Li_i in amorphous SnO₂, net charge +1, Fermi energy at midgap, cell average over ground-state sites / DD-PBE0 on r2SCAN geometries (remark: not checked against measurements; a learned potential made the glass) / solution energy (against a free Li atom): -6.20 eV
N occupying the oxygen site in underdense a-InGaZnO₄ (ρ = 5.53 g cm⁻³), O site, original bond lengths 1.90 Å (Ga) and 2.25, 2.25, 2.32 Å (In) / HSE06 (relaxed in HSE06) (remark: a learned potential made the glass; not checked against measurements, and a related check on crystals missed; one site in one model) / transition level below conduction band (+1/0): 0.66 eV / transition level below conduction band (0/-1): 0.91 eV / transition level above valence band (+1/-1): 1.82 eV / transition level above valence band (+1/0): 1.95 eV / transition level above valence band (0/-1): 1.69 eV
bare TiN(100) slab, reaction Mo(MeCp)(CO)2(NO) → Mo(MeCp)(CO)(NO)* + CO* (Mo(MeCp)(CO)2(NO) = dicarbonyl(methylcyclopentadienyl)(nitrosyl)molybdenum), supercell area 1.16 nm², p_gas = 10 Pa / transition-state theory on r2SCAN+rVV10 (remark: this method missed its lab check on sticking probabilities; the product can fall back, so it assumes a further step that takes 1 s; with estimated vibrations) / log10 of the net rate per site in s⁻¹, ignoring competing reactions (150 °C): -11.6 / log10 of the net rate per site in s⁻¹, ignoring competing reactions (250 °C): -9.3 / log10 of the net rate per site in s⁻¹, ignoring competing reactions (350 °C): -7.8 / log10 of the net rate per site in s⁻¹, ignoring competing reactions (450 °C): -6.6
clean W(110), reaction Si2Cl6 → Si(SiCl3)Cl2* + Cl* at a full inhibitor layer of (dimethylamino)trimethylsilane (bound by SiMe3(NMe2) → SiC5H14N* + ½ H2; 2.0 per nm²), less one molecule per cell,, slab cell with a surface area of 1.48 nm² / r2SCAN+rVV10 (remark: an unconfirmed saddle; other bonds change too) / reacting Si-Cl distance at the transition state: 2.14 Å / reacting Cl-W distance at the transition state: 3.05 Å
oxygen vacancy (V_O) in amorphous indium gallium oxide with In:Ga = 1:2, O coordination 1 In + 2 Ga, mean of 13 sites / HSE06 (remark: a learned potential made the glass; not checked against measurements) / lowest single-hop barrier (charge +2, the vacancy moves): 0.88 eV
reaction Cr(PF₃)⁺(g) → Cr⁺(g) + PF₃(g) / ωB97M-V//ωB97X-D3(BJ) (remark: not checked against measurements) / dissociation energy at 0 K: 0.81 eV
ZnO (P6₃mc, No. 186), substitutional Li on the Zn site at the (101̄0) IDB*, net charge -1 e / r²SCAN / Bader charge of Li (on the site nearest the fault plane): 0.90 e / distance from Li to its nearest atom (on the site nearest the fault plane): 1.953 Å / Bader charge of Li (far from the fault): 0.89 e / distance from Li to its nearest atom (far from the fault): 1.973 Å
amorphous In-Ga-O with In:Ga = 3:1, In atom (bonded to 6 O; 2.79 Å from the defect) at interstitial H (charge +1; as a hydroxyl; nearest metals In at 2.6 Å, In at 2.7 Å, In at 2.8 Å, Ga at 2.9 Å and In at 3.5 Å) / r²SCAN (remark: not checked against measurements; a learned potential made the glass; without the cell's charged background, about 0.2 eV higher per unit of positive charge; with the core hole its sign may differ) / initial-state In 1s binding-energy shift (relative to its element's mean in the defect-free film): -0.39 eV / initial-state In 1s binding-energy shift (relative to the same atom without the defect): 0.14 eV
isolated Sr⁰–I⁰ atom pair, projectile: Sr, target: I at rest, energy: lab frame, scattering: classical, potential: repulsive part, state: lowest found / scalar-relativistic r2SCAN (remark: not checked against measurements) / nuclear stopping cross section (at 169 eV): 486 eV Å² / nuclear stopping cross section (at 507 eV): 870 eV Å² / nuclear stopping cross section (at 1690 eV): 1550 eV Å² / nuclear stopping cross section (at 5071 eV): 2450 eV Å²
amorphous In-Ga-O with In:Ga = 2:1, O atom (neighbours In at 2.10 Å (which has 5 O), In at 2.12 Å (3 O), In at 2.21 Å (5 O), In at 2.37 Å (5 O); 4.89 Å from the defect) at an O vacancy holding one H (charge 0; as H on metal; the missing O was bonded to 2 In and 1 Ga; nearest metals Ga at 1.9 Å, In at 2.2 Å, In at 2.3 Å, In at 3.4 Å and In at 3.5 Å) / LAK on r2SCAN geometries (remark: not checked against measurements; a learned potential made the glass; this form is never the stable one in HSE06) / isotropic ¹⁷O hyperfine coupling: -69.0 MHz / principal ¹⁷O hyperfine value (smallest in size): -56.0 MHz / principal ¹⁷O hyperfine value (middle in size): -56.0 MHz / principal ¹⁷O hyperfine value (largest in size): -96.0 MHz
GaN (P63mc), threading edge (a-type) dislocation, Burgers vector 1/3⟨11-20⟩, line along [0001], glide plane (1-100), core structure: 8 ring, dipole array with cores 18 Å apart / r²SCAN (remark: not checked against measurements) / shortest Ga-N bond (at the core): 1.82 Å / longest Ga-N bond (at the core): 2.22 Å
decomposition of surface-bound BH₂OC(CH₃)(CHC(CH₃)(O)) to adsorbed acetylacetonate and adsorbed BH₂ on molybdenum (321), acac: acetylacetonate / rev-vdW-DF2 (remark: this method missed its lab check) / activation barrier from the adsorbed reactant: 0.45 eV / energy of the transition state relative to the gas-phase reactant: -3.11 eV
product complex (PC) for the ligand exchange SiF₄(g) + Al(CH₃)₃(g) → SiF₃CH₃(g) + Al(CH₃)₂F(g), singlet spin state / ωB97X-D3(BJ) / Si-F distance (bond that the reaction breaks): 2.91 Å / Si-F Mayer bond order (bond that the reaction breaks): 0.05 / Al-C distance (bond that the reaction breaks): 3.89 Å / Al-C Mayer bond order (bond that the reaction breaks): 0.00 / Si-C distance (bond that the reaction forms): 1.82 Å / Si-C Mayer bond order (bond that the reaction forms): 1.20
amorphous Ga-Zn-O with Ga:Zn = 2:1, O atom (bonded to 2 Ga; 2.82 Å from the defect) at an O vacancy (charge +2; the missing O was bonded to 3 Ga; nearest metals Ga at 2.4 Å, Ga at 2.5 Å, Ga at 2.6 Å, Ga at 2.8 Å and Zn at 3.0 Å) / r²SCAN (remark: not checked against measurements; a learned potential made the glass; includes a lasting rearrangement of the glass; without the cell's charged background, about 0.2 eV higher per unit of positive charge; with the core hole its sign may differ) / initial-state O 1s binding-energy shift (relative to its element's mean in the defect-free film): -0.48 eV / initial-state O 1s binding-energy shift (relative to the same atom without the defect): -0.23 eV
w-Al₀.₆₇Sc₀.₃₃N(0001) capacitor (Pt(111) electrodes, shorted, V = 0), 16 cation layers thick, ordered alloy with minority cations in zigzag chains, fcc Pt strained to match the film, abrupt interfaces, single domain / PBEsol on r2SCAN+rVV10 geometries (remark: not checked against measurements) / out-of-plane electric field in the film (negative if it opposes the polarization): 0.8 MV/cm
the reaction OH* → H* + O* on Ru(10-15) precovered with 8.9 O per nm², 1.35 nm² cell / optB88-vdW//rev-vdW-DF2 (remark: not checked against measurements; the layer rearranges into a higher form than its reference, and a lower one may exist; the search may have missed a lower arrangement of the layer) / reaction energy (each species adsorbed separately): 0.78 eV
Al-substituted m-phase Hf₀.₅Zr₀.₅O₂ (P21/c) with an Al cation fraction of 6.25% and a compensating O-vacancy fraction of 1.56%, lattice-matched to the polar phase's (111) plane under +2% biaxial strain, own minimum-energy orientation, cation disorder from a single Hf₁₅Zr₁₅Al₂O₆₃ SQS / r2SCAN+rVV10 / mean Bader charge of Al: 2.59 e / mean Bader charge of Hf: 2.71 e / mean Bader charge of Zr: 2.68 e / mean Bader charge of O: -1.37 e
reaction Ni(PF3)4(g) + 1/2 [Al(N(CH3)2)3]2(g) → NiAl(s) + 4 PF3(g) + 3 CH3NCH2(g) + 3/2 H2(g) / ωB97M-V with measured sublimation enthalpies and rev-vdW-DF2's formation energy of the solid (remark: this method missed its lab check) / reaction enthalpy at 298 K: 5.02 eV
surface of dried amorphous SiO₂, with exposed Si atoms under strain and 1.4 free OH per square nanometre, C atom (bonded to 3 H and N; one of 6 alike) of intact adsorbed HfCp(NMe2)3, adsorption density 0.69 nm⁻² / PBEsol ΔSCF on r2SCAN+rVV10 geometries (remark: not checked against measurements; one small patch, and a learned potential made the glass; the surface is metastable, as it has a lower form; partly dissociated, with a bond stretched by over 18%) / core-level C 1s binding-energy shift (relative to C bonded to 3 H and N in gaseous HfCp(NMe2)3): 0.79 eV
Cu (Fm3̄m, No. 225), pair of substitutional Ta and Cl atoms on the Cu sublattice, 108-site supercell, pair separation 4.96 Å, ideal site separation 5.05 Å, 1 common host neighbor / RPBE on rescaled r2SCAN geometries (remark: the same calculation in r2SCAN missed its lab check on indium's pairs in Cu and Ag; the interaction reaches far, so further shells and periodic images may matter) / binding energy (positive if they attract): 0.129 eV
gas-phase reaction MgCp(SiH3) → MgCp + SiH3 / a collision-limit estimate on ωB97M(2)//PBE0-D3(BJ) (remark: not checked against measurements) / log10 of an upper bound on the high-pressure rate constant in s⁻¹ (200 °C): -9.4 / log10 of an upper bound on the high-pressure rate constant in s⁻¹ (300 °C): -4.6 / log10 of an upper bound on the high-pressure rate constant in s⁻¹ (400 °C): -1.2
wurtzite BeO (P6₃mc, No. 186), diffusion of the C_O-V_O complex, path: the lowest for long-range travel within one plane, charge 0 / HSE06 (remark: not checked against measurements) / migration barrier: 3.03 eV
reactant-complex minimum on the gas-phase potential energy surface for WCl₅ + cyclo[OSiH₂OSiH₂] → W(OSiH₂OSiH₂Cl)Cl₄, doublet; second reactant: a molecular model of a siloxane ring of two Si; surface modeled: silica / PBE0-D3(BJ)//ωB97X-D3(BJ) (remark: not checked against measurements; strong spin-orbit coupling is left out) / enthalpy at 298 K relative to the separated reactants: -94.8 kJ/mol
amorphous In-Ga-Zn oxide (In:Ga:Zn = 1:1:2), O atom (bonded to 1 In, 1 Ga and 2 Zn; 3.91 Å from the defect) at an O vacancy holding two H (charge +2; as one H on metal and a hydroxyl; the missing O was bonded to 1 In and 3 Zn; nearest metals Zn at 2.0 Å, Zn at 2.0 Å, In at 2.1 Å, Zn at 2.4 Å and Zn at 3.6 Å) / r²SCAN (remark: such values missed their lab check; a learned potential made the glass) / quadrupole coupling C_Q of ¹⁷O: 4.19 MHz / field-gradient asymmetry η: 0.58